transition-state theory on rev-vdW-DF2//r2SCAN+rVV10 run on α-cristobalite SiO₂(101) with a single-silanol density of 4.9 nm⁻², reaction O-W(NtBu)2(NMe2)* + NH3 → O-W(NtBu)2(NH2)* + HNMe2 (co-reactant's ligand exchange; following O-H* + W(NtBu)2(NMe2)2 → O-W(NtBu)2(NMe2)* + HNMe2; the grafted W is bonded to one O of the surface), 1.63 nm² cell (remark: r2SCAN+rVV10 missed its lab check on barriers; a higher saddle may lie on the way; the products lie above the transition state) finished: log10 of the first-order rate constant in s⁻¹ for barrier crossing from the adsorbed state at 300 °C = 3.2, log10 of the first-order rate constant in s⁻¹ for barrier crossing from the adsorbed state at 400 °C = 4.3
transition-state theory on HSE06-D3(BJ)//r2SCAN+rVV10 with a ωB97M-V cluster correction run on H-terminated Ge(110) except at the reaction site, reaction In(CH3)3(g) → In(CH3)2* + CH3* (dissociative adsorption) at two bonded surface atoms (bare Ge and bare Ge), 1.36 nm² cell (remark: r2SCAN+rVV10 missed its lab check on barriers) finished: log₁₀ of the first-order rate constant for reaction from the adsorbed state, in s⁻¹, at 300 °C = 10.4, log₁₀ of the first-order rate constant for reaction from the adsorbed state, in s⁻¹, at 400 °C = 10.6, log₁₀ of the first-order rate constant for reaction from the adsorbed state, in s⁻¹, at 500 °C = 10.8
transition-state theory on HSE06-D3(BJ)//r2SCAN+rVV10 with a ωB97M-V cluster correction run on β-Si₃N₄(0001) surface with 6.0 NH₂/nm² and 6.0 NH/nm², reaction N-H* + Al(iBu)3 → N-Al(iBu)2* + isobutane (first ligand exchange), 1.50 nm² cell (remark: r2SCAN+rVV10 missed its lab check on barriers) finished: log10 of the first-order rate constant in s⁻¹ for barrier crossing from the adsorbed state at 100 °C = -6.3, log10 of the first-order rate constant in s⁻¹ for barrier crossing from the adsorbed state at 200 °C = -2.3, log10 of the first-order rate constant in s⁻¹ for barrier crossing from the adsorbed state at 300 °C = 0.3, log10 of the first-order rate constant in s⁻¹ for barrier crossing from the adsorbed state at 400 °C = 2.1
transition-state theory on rev-vdW-DF2//r2SCAN+rVV10 run on Si(100)-(2×1) surface with every surface dimer terminated by one Br per atom, etch step (*Si)2(*SiBr)SiBr + Cl(g) → (*Si)2SiBrCl + *SiBr• (Cl• breaking the Si-Si dimer bond), 1.18 nm² cell (remark: r2SCAN+rVV10 missed its lab check on barriers; a barrierless path may exist; semilocal DFT tends to lower or remove radicals' barriers) finished: log10 of the first-order rate constant in s⁻¹ for reaction of the adsorbed reactant at 25 °C = 7.5, log10 of the first-order rate constant in s⁻¹ for reaction of the adsorbed reactant at 250 °C = 9.6, log10 of the first-order rate constant in s⁻¹ for reaction of the adsorbed reactant at 600 °C = 10.7
transition-state theory on rev-vdW-DF2//r2SCAN+rVV10 run on Nb(110) with 0.8 Br per nm² on its terrace, etch step *NbBr2 + *Br → NbBr3(g) (the Nb is an adatom, and takes Br from the terrace), 1.23 nm² cell (remark: not checked against measurements; a higher saddle may lie on the way; the products lie above the transition state) finished: log10 of the rate constant for crossing the barrier (in s⁻¹) at 25 °C = 5.4, log10 of the rate constant for crossing the barrier (in s⁻¹) at 250 °C = 8.4, log10 of the rate constant for crossing the barrier (in s⁻¹) at 600 °C = 9.9
transition-state theory on r2SCAN+rVV10 run on bare RuO2(110), reaction ZnEt2 → ZnEt* + Et* (dissociative adsorption), 1.18 nm² cell (remark: this method missed its lab check on barriers; a lower path may exist; r2SCAN+rVV10's magnetism here may be an artefact) finished: log₁₀ of the first-order rate constant for reaction from the adsorbed state, in s⁻¹, at 100 °C = 10.4, log₁₀ of the first-order rate constant for reaction from the adsorbed state, in s⁻¹, at 200 °C = 10.7, log₁₀ of the first-order rate constant for reaction from the adsorbed state, in s⁻¹, at 300 °C = 10.9, log₁₀ of the first-order rate constant for reaction from the adsorbed state, in s⁻¹, at 400 °C = 11.0
transition-state theory on r2SCAN+rVV10 run on surface-fluorinated bixbyite In₂O₃(111) (F coverage: 3.4 atoms/nm²), ligand transfer F* + SnCl4 → Cl* + SnFCl3, which hands Cl to a top In atom (originally bonded to 3 O and 3 F), 1.78 nm² cell (remark: this method missed its lab check on barriers; a higher saddle may lie on the way; the barrier may be largely the molecule's release from another site; the products lie above the transition state; the reagent may bind far more strongly at the surface's O) finished: log10 of the first-order rate constant in s⁻¹ for reaction of the adsorbed reactant at 150 °C = -2.7, log10 of the first-order rate constant in s⁻¹ for reaction of the adsorbed reactant at 250 °C = 0.4, log10 of the first-order rate constant in s⁻¹ for reaction of the adsorbed reactant at 350 °C = 2.5
transition-state theory on r2SCAN+rVV10 run on clean IrO₂(110), etch step CCl4(g) → CCl3 (on 1 Ir) + Cl (on 1 Ir), where the CCl3 is held only through its Cl, with no bond from its C to the surface (CCl4 breaking its C-Cl bond), 1.20 nm² cell (remark: not checked against measurements) finished: log10 of the first-order rate constant in s⁻¹ for reaction of the adsorbed reactant at 25 °C = 9.9, log10 of the first-order rate constant in s⁻¹ for reaction of the adsorbed reactant at 250 °C = 11.3, log10 of the first-order rate constant in s⁻¹ for reaction of the adsorbed reactant at 600 °C = 12.1
transition-state theory on rev-vdW-DF2//r2SCAN+rVV10 run on α-Al₂O₃(0001) bearing 15.3 bridging OH per nm² (hydroxylated), reaction O-Ta(NtBu)(NEt2)2* + H2O → O-Ta(NtBu)(NEt2)(OH)* + HNEt2 (co-reactant's ligand exchange; following O-H* + Ta(NtBu)(NEt2)3 → O-Ta(NtBu)(NEt2)2* + HNEt2; the grafted Ta is bonded to one O and two OH of the surface), 1.37 nm² cell (remark: r2SCAN+rVV10 missed its lab check on barriers; a higher saddle may lie on the way; a lower path may exist) finished: log10 of the first-order rate constant in s⁻¹ for barrier crossing from the adsorbed state at 300 °C = 1.6, log10 of the first-order rate constant in s⁻¹ for barrier crossing from the adsorbed state at 400 °C = 3.2
transition-state theory on HSE06-D3(BJ)//r2SCAN+rVV10 run on bare rutile SnO2(110), etch step *OH + *OH → *O + H2O(g) (H2O forming from OH and a neighbouring OH; once the site has reacted with 2 HF), 1.29 nm² cell (remark: not checked against measurements; sensitive to the slab's thickness; the initial surface may have a lower form; the products lie above the transition state) finished: log10(k/s⁻¹) for barrier crossing at 25 °C = -24.0, log10(k/s⁻¹) for barrier crossing at 250 °C = -7.9, log10(k/s⁻¹) for barrier crossing at 600 °C = 0.7
transition-state theory on HSE06-D3(BJ)//r2SCAN+rVV10 run on otherwise H-covered Si(110), reaction GeH3* → GeH* + H2(g) (elimination from an adsorbed fragment; the group's H leaves with one of its own H atoms) at two bonded surface atoms (Ge-GeH3 and Ge-H), 1.25 nm² cell (remark: not checked against measurements; a higher saddle may lie on the way; the surface rearranged as it relaxed) finished: log10 of the rate constant in s⁻¹ at 400 °C = 0.5, log10 of the rate constant in s⁻¹ at 600 °C = 3.5, log10 of the rate constant in s⁻¹ at 800 °C = 5.3, log10 of the rate constant in s⁻¹ at 1000 °C = 6.6
transition-state theory on HSE06-D3(BJ)//r2SCAN+rVV10 run on otherwise clean InP(110) surface, reaction C2H5* + H* → C2H6(g) (recombinative desorption) at two bonded surface atoms (In-C2H5 and P-H), 1.47 nm² cell (remark: r2SCAN+rVV10 missed its lab check on barriers; a higher saddle may lie on the way) finished: log10 of the rate constant in s⁻¹ at 400 °C = 0.2, log10 of the rate constant in s⁻¹ at 550 °C = 2.5, log10 of the rate constant in s⁻¹ at 700 °C = 4.2
transition-state theory on HSE06-D3(BJ)//r2SCAN+rVV10 run on clean InN(10-10), reaction CBr4(g) → CBr3* + Br* (dissociative adsorption; CBr3 goes to the In atom and Br to the N atom) at two bonded surface atoms (bare In and bare N), 1.61 nm² cell (remark: r2SCAN+rVV10 missed its lab check on barriers) finished: log₁₀ of the first-order rate constant for reaction from the adsorbed state, in s⁻¹, at 400 °C = 8.2, log₁₀ of the first-order rate constant for reaction from the adsorbed state, in s⁻¹, at 550 °C = 9.0, log₁₀ of the first-order rate constant for reaction from the adsorbed state, in s⁻¹, at 700 °C = 9.6
transition-state theory on r2SCAN+rVV10 run on hydroxylated wurtzite ZnO(0001) surface with a bridging OH density of 5.6 nm⁻², reaction O-H* + AlMe2(OiPr) → O-AlMe(OiPr)* + CH4 (first ligand exchange), 1.08 nm² cell (remark: this method missed its lab check on barriers; the polar slab has an unscreened field) finished: base-10 logarithm of the rate constant (s⁻¹) at 100 °C, with an intermediate as the initial state = -0.2, base-10 logarithm of the rate constant (s⁻¹) at 200 °C, with an intermediate as the initial state = 2.5, base-10 logarithm of the rate constant (s⁻¹) at 300 °C, with an intermediate as the initial state = 4.3, base-10 logarithm of the rate constant (s⁻¹) at 400 °C, with an intermediate as the initial state = 5.5
transition-state theory on r2SCAN+rVV10 run on pristine (101̄0) facet of AlN, reaction B(C2H5)3(g) → B(C2H5)2* + C2H5* (dissociative adsorption; B(C2H5)2 goes to the N atom and C2H5 to the Al atom) at two top atoms that face each other across a trough (bare Al and bare N), 1.23 nm² cell (remark: this method missed its lab check on barriers) finished: log10 of the first-order rate constant in s⁻¹ for barrier crossing from the adsorbed state at 1100 °C = 12.3, log10 of the first-order rate constant in s⁻¹ for barrier crossing from the adsorbed state at 1350 °C = 12.4, log10 of the first-order rate constant in s⁻¹ for barrier crossing from the adsorbed state at 1600 °C = 12.6
transition-state theory on ωB97M-V//r2SCAN+rVV10 run on bare rutile TiO2(110), reaction NH3 → NH2* + H* (dissociative adsorption), 1.15 nm² cell (remark: r2SCAN+rVV10 missed its lab check on barriers; sensitive to the slab's thickness) finished: log₁₀ of the first-order rate constant for reaction from the adsorbed state, in s⁻¹, at 100 °C = 2.6, log₁₀ of the first-order rate constant for reaction from the adsorbed state, in s⁻¹, at 200 °C = 4.6, log₁₀ of the first-order rate constant for reaction from the adsorbed state, in s⁻¹, at 300 °C = 5.9, log₁₀ of the first-order rate constant for reaction from the adsorbed state, in s⁻¹, at 400 °C = 6.8
transition-state theory on RPBE//r2SCAN+rVV10 run on otherwise clean GaN(10-10), with one In atom in the nearest like top site that isn't bonded to the site, reaction CH3* + H* → CH4(g) (recombinative desorption) at two bonded surface atoms (Ga-CH3 and N-H), 1.32 nm² cell (remark: r2SCAN+rVV10 missed its lab check on barriers) finished: log10 of the rate constant in s⁻¹ at 700 °C = 1.6, log10 of the rate constant in s⁻¹ at 900 °C = 3.6, log10 of the rate constant in s⁻¹ at 1100 °C = 5.0
transition-state theory on r2SCAN+rVV10 run on ZnF₂(110) + 1 ZnF₂ unit, ligand transfer F* + BCl3 → Cl* + BFCl2, which hands Cl to the added Zn atom (originally bonded to 5 F), 1.65 nm² cell (remark: this method missed its lab check on barriers; the products lie above the transition state) finished: log10 of the first-order rate constant in s⁻¹ for reaction of the adsorbed reactant at 150 °C = 11.0, log10 of the first-order rate constant in s⁻¹ for reaction of the adsorbed reactant at 250 °C = 11.4, log10 of the first-order rate constant in s⁻¹ for reaction of the adsorbed reactant at 350 °C = 11.7